DFT results

Formula & Space group & Theory & Result \\
\hline
AlMn$_2$Zr$_3$ & No. 123 & r2SCAN meta-GGA & electronic density of states at the Fermi level N(E$_F$) 0.67 per eV per atom \\
GdLaH$_2$I$_4$ & No. 187 & r²SCAN+rVV10 & electric field gradient (EFG) V$_{zz}$ at lanthanum nuclei 5.77 ×10²¹ V/m²; (V$_{xx}$ − V$_{yy}$)/V$_{zz}$ at the La site 0.00; magnitude of C$_Q$(La) 28.7 MHz; highest ν$_{NQR}$(La) 6.16 MHz; electric field gradient (EFG) V$_{zz}$ at gadolinium nuclei 5.94 ×10²¹ V/m²; (V$_{xx}$ − V$_{yy}$)/V$_{zz}$ at the Gd site 0.00 \\